Simulation summary

1. GaIn2AlAs4 (space group P-42m, #111): B3LYP (remark: doubtful: it includes the strain energy of another functional's geometry) formation energy referenced to the P-43m phases of In3GaAs4 and Al3GaAs4 9.400 meV per atom